DFT results

| crystal | case | theory | remark | alloy formation energy referenced to the corresponding BeSiCS and ZnSiCS sheets [meV per atom] |
|---|---|---|---|---|
| BeZn3Si4C4S4 | sheet | GGA-PBE | doubtful: the cell and its end members may not have kept one structure | -4.651 |